When a shorted capacitor of wurtzite Al0.67Sc0.33N (0001) between W(110) electrodes (8 cation planes thick, ordered alloy with zigzag chains of the rarer cation, bcc W strained to fit the film, abrupt single-domain model, with 1/3 N added for each outermost cation at its top interface, polarized toward the top interface) is calculated with TASK on r²SCAN+rVV10 geometries (remark: not checked against measurements), the ΔΦ_Bn (top interface, vs. stoichiometric interface) is 0.11 eV.
When the band of the Si-O stretch of OH bonded to Mo and Si (one mode per cell) at the reacting site before the step O-H* + O-MoCl4* → (O)2MoCl3* + HCl (earlier: MoCl5 binds at O-H and loses Cl as HCl) on amorphous SiO2 surface with 4.1 OH groups per nm² (1.5 nm² supercell) is calculated with r²SCAN+rVV10 (remark: one small patch, and a learned potential made the glass; less sure, as it couples to atoms that were held), the assigned motion's contribution to the vibrational band is 67 %.
When the etch step (*Ge)(*GeH)2GeF + F2(g) → (*Ge)(*GeH)GeF2 + *GeHF (F2 breaking the Ge-Ge chain bond) on Ge(110), with one H on each top Ge atom (1.36 nm² cell) is calculated with rev-vdW-DF2//r²SCAN+rVV10 (remark: not checked against measurements; the molecule's second half may instead land elsewhere or escape), the energy change on forming the product from the separated reactants is -5.38 eV.
When cubic silicon carbide (SiC) (F-43m, No. 216) (tensile loading in the [210] direction, uniaxial stress state) is calculated with r2SCAN, the lateral strain in the [001] direction at 30% elongation is -11.4 %, the lateral strain in the [001] direction at 32.5% elongation is -12.7 % and the lateral strain in the [001] direction at 35% elongation is -13.8 %.
We ran r2SCAN on a Ga atom (bonded to 5 O; to 4 O without the defect; 3.52 Å from the defect) at an O vacancy with one H 4.8 Å away (charge -1; as H on metal; the missing O was bonded to 1 In and 2 Zn; the metals nearest to the vacant site are In at 1.4 Å, Zn at 2.0 Å, Zn at 2.5 Å, Zn at 3.1 Å and Zn at 3.3 Å) in amorphous oxide with a metal composition of In:Ga:Zn = 1:1:2 (remark: such values missed their lab check; a learned potential made the glass; metals trap two of the electrons, and in HSE06 such forms are almost never as stable as charge +1) and found that its gallium-71 quadrupolar coupling C_Q is -11.4 MHz and its electric field gradient asymmetry parameter is 0.38.
We ran DD-r²SCAN on the point defect Cd_Ga in monoclinic gallium(III) oxide (Ga site surrounded by 6 O atoms averaging 2.00 Å away, m_tot(q = 0) = 1 μB, m_tot(q = -1) = 0 μB) (remark: such values missed their lab check) and found that its FWHM at 0 K of the luminescence from electron capture by a centre of charge 0 is 0.57 eV.
We ran r2SCAN on B at an Ru site in a-Ru50Ti50 (averaged over the different sites) (remark: not checked against measurements; a learned potential made the glass; only 1 site gave a value; sites were chosen for an easy hop of the host's atom) and found that its E_bind to an adjacent Ru vacancy (> 0 for attraction) is -0.35 eV and its migration barrier into a neighboring Ru vacancy is 0.62 eV.
When BAs (F-43m) (in biaxial tension in (111), equal strains in the plane, free along its normal) is calculated with r2SCAN, the change in volume when biaxially strained by 12% is 23.0 %, the change in volume when biaxially strained by 14% is 27.1 %, the change in volume when biaxially strained by 16% is 31.3 %, the change in volume when biaxially strained by 18% is 35.5 %, the change in volume when biaxially strained by 20% is 39.7 % and the change in volume when biaxially strained by 22% is 43.9 %.
When Ag solute in hexagonal zirconium diboride (ZrB2) (P6/mmm, No. 191) (chemical potentials bounded by the elemental phases or spontaneous vacancy formation, competing compounds not considered) is calculated with r2SCAN (remark: this method missed its lab check; may not be converged with the cell's size; this route is in doubt), the activation energy for Zr-vacancy-mediated diffusion at equilibrium under Zr-rich conditions, referenced to the most stable site is 11.85 eV and the activation energy for Zr-vacancy-mediated diffusion at equilibrium under B-rich conditions, referenced to the most stable site is 6.65 eV.
We ran binary-encounter-Bethe (BEB) theory on G0W0 levels//ωB97X-D3(BJ) on gaseous CF3CF=CH2 (name: 2,3,3,3-tetrafluoropropene) (remark: this method missed its lab check) and found that its peak electron-impact TICS is 10.0 Å².
When the reaction RhCl3* → RhCl2* + Cl* on Al/Rh-terminated RhAl(110) precovered with 7.9 CH3 per nm² (1.01 nm² cell) is calculated with r²SCAN+rVV10//rev-vdW-DF2 (remark: the same calculation in rev-vdW-DF2 missed its lab check on clean surfaces' barriers; any barrier to entering the layer is left out), the transition-state energy relative to the gas-phase reactant is -1.96 eV.
We ran HSE06 on r²SCAN geometries on an O atom (bonded to 3 Ga; to 3 Ga and 1 Zn without the defect; 2.64 Å from the defect) at interstitial H (charge +1; as a hydroxyl; nearest metals Ga at 2.3 Å, Ga at 2.5 Å, Zn at 2.6 Å, Ga at 2.6 Å and Zn at 3.1 Å) in amorphous Ga-Zn oxide (Ga:Zn = 5:1) (remark: such values missed their lab check; a learned potential made the glass) and found that its ¹⁷O quadrupole coupling C_Q (eQV_zz/h) is 3.84 MHz.
When Si3H8(a) → SiH3SiHSiH3(a) + H(a) on Si-terminated t-MoSi2(112) predosed to a coverage of 6.5 Br atoms/nm² (1.24 nm² surface supercell) is calculated with RPBE//rev-vdW-DF2 (remark: the layer has a lower arrangement that the search missed; the surface itself rearranges; the layer rearranges into a higher form than its reference, and a lower one may exist), the transition-state energy relative to the gas-phase reactant is 2.57 eV and the ΔE_a,app (covered − clean), with gas-phase reference states is 1.87 eV.
We ran HSE06 on r²SCAN geometries on an O atom (bonded to 3 In and 1 Ga; 2.91 Å from the defect) at an O vacancy holding two H (charge 0; as two H on metals; the missing O was bonded to 3 In and 1 Ga; nearest metals Ga at 2.1 Å, In at 2.2 Å, In at 2.2 Å, In at 2.3 Å and In at 3.6 Å) in non-crystalline In-Ga oxide of metal composition In:Ga = 3:1 (remark: such values missed their lab check; a learned potential made the glass) and found that its ¹⁷O quadrupole coupling C_Q (eQV_zz/h) is 1.47 MHz.
We ran r²SCAN on HSE06 geometries on the (Al_Hf + Ta_Hf) complex in monoclinic hafnia (P2_1/c, No. 14) (charge state +1, total spin 1/2, approximate point group C1) (remark: a lower, rearranged state exists) and found that its total net spin on aluminum atoms is -0.01 electrons, its total net spin on hafnium atoms is -0.03 electrons, its total net spin on oxygen atoms is 1.04 electrons and its total net spin on tantalum atoms is 0.00 electrons.
When an extra Ir atom in amorphous InGaZnO4 (charge +3, Fermi level at mid-gap, mean over cells' lowest sites) is calculated with r²SCAN+rVV10 on r²SCAN geometries (remark: not checked against measurements; a learned potential made the glass; charge or spin leaves the guest in some cells), the insertion energy relative to bulk Ir is 0.27 eV and the solution energy (atomic Ir reference) is -7.31 eV.
We ran r2SCAN on an ordered alloy with Be substituting for 1 of 16 Cu atoms in copper (Cu) (Fm-3m, No. 225) (neutral Cu15Be cell with Im-3m symmetry, [110] tension, lateral contraction and shears free to relax) and found that its length of the most stretched Cu–Be bond at 0% tensile strain is 2.486 Å, its length of the most stretched Cu–Be bond at 1% tensile strain is 2.518 Å, its length of the most stretched Cu–Be bond at 2.5% tensile strain is 2.569 Å, its length of the most stretched Cu–Be bond at 5% tensile strain is 2.654 Å, its length of the most stretched Cu–Be bond at 6.2% tensile strain is 2.697 Å and its length of the most stretched Cu–Be bond at 7.5% tensile strain is 2.740 Å.
When a 4-layer GaSe stack in AbbA BccB CaaC BccB stacking order (stacking order: bottom → top, anions: uppercase) is calculated with LDA (remark: not checked against measurements), the calculated band gap E_g is 1.2 eV.
We ran r2SCAN on the point defect Mo_In in zinc-blende indium phosphide (F-43m, No. 216) (N↑ − N↓ equivalent to 2 μB at q = +1 and 1 μB at q = 0) (remark: such barriers missed their lab check, and real ones can be far lower) and found that its classical electron capture barrier at charge +1 from the configuration coordinate diagram is 0.01 eV, its nonradiative electron capture barrier in the Marcus approximation, charge state +1 before capture is 0.01 eV, its hole capture barrier E_b (classical, CCD, initial charge state q = 0) is 2.11 eV and its Marcus activation energy for hole capture by the defect in charge state 0 is 1.84 eV.
We ran rev-vdW-DF2 on Ti(CH3)Cl3(ads) → TiCl3(ads) + CH3(ads) on Si-terminated TiSi2(111) (C54 phase) precovered with 10.3×10¹⁴ Cl atoms/cm² (1.36 nm² surface supercell) (remark: the layer has a lower arrangement that the search missed; the surface itself rearranges; counts from the reactant's rearranged layer; may include a further rebuilding of the surface) and found that its length of the breaking Ti-C bond in the transition state is 3.07 Å, its abs(ν_imag) at the TS, rigid slab is 66 cm^-1, its transition-state net Bader charge of the adsorbate is -0.50 e and its ZPE difference between transition state and initial state is 0.05 eV.
We ran r²SCAN ΔSCF on an O atom (neighbours In at 2.07 Å (which has 4 O), In at 2.14 Å (5 O), In at 2.17 Å (5 O); 2.42 Å from the defect) at an O vacancy (charge 0; the missing O was bonded to 4 In; nearest metals In at 1.8 Å, In at 2.0 Å, In at 2.4 Å, In at 2.7 Å and In at 3.9 Å) in amorphous In-Ga-Zn oxide (In:Ga:Zn = 10:1:1) (remark: not checked against measurements; a learned potential made the glass) and found that its ΔBE(O 1s) relative to the O mean in the defect-free film is 0.08 eV.
We ran HSE06 on a single oxygen vacancy near the interface between (100)-oriented orthorhombic HfO2 and the amorphous SiO2 beneath it (2.1 Å deep in the a-SiO2 layer measured from interface 2, bonded to 2 Si) (remark: one site in one model; a metastable level; this method missed its lab check) and found that its (+1/0) charge transition level above the VBM of orthorhombic HfO2 is 0.56 eV, its (+1/0) defect level below E_C of o-HfO2 is 5.47 eV, its thermodynamic transition level ε(+1/0) relative to the valence band maximum of amorphous SiO2 is 1.02 eV and its energy from the +1/0 transition level up to the amorphous SiO2 CBM is 6.45 eV.
When a Zn atom (bonded to 4 O; 3.45 Å from the defect) at an O vacancy holding one H (charge -1; as H on metal; the missing O was bonded to 2 Ga and 1 Zn; nearest metals Ga at 1.7 Å, Zn at 1.9 Å, Ga at 2.5 Å, Zn at 3.2 Å and Ga at 3.3 Å) in amorphous oxide with a metal composition of In:Ga:Zn = 1:3:6 is calculated with LAK on r²SCAN geometries (remark: such values missed their lab check; a learned potential made the glass; it may ionize in a larger cell; metals trap two of the electrons, and in HSE06 such forms are almost never as stable as charge +1), the ⁶⁷Zn NMR quadrupolar coupling parameter C_Q is 13.4 MHz.
When a Si atom (bonded to 2 H and 2 I, and to N of the surface) of intact adsorbed SiH2I2 on (2×1)-reconstructed Si(100) surface with one Si–NH2 and one Si–H per dimer, all Si–NH2 on the same side of the row (0.85 nm⁻² coverage) is calculated with r²SCAN ΔSCF on r²SCAN+rVV10 geometries (remark: not checked against measurements; at best metastable, as a reacted form is lower), the Si 2p3/2 core-electron binding energy shift (ΔCEBE) from Si attached to 2 H and 2 I in an isolated SiH2I2 molecule is -2.53 eV, the initial-state contribution to the Si 2p3/2 core-level shift relative to Si bonded to 2 H and 2 I in gas-phase SiH2I2 is -0.98 eV and the final-state (relaxation) contribution to the Si 2p3/2 binding-energy shift vs Si bound to 2 H and 2 I in gaseous SiH2I2 is -1.55 eV.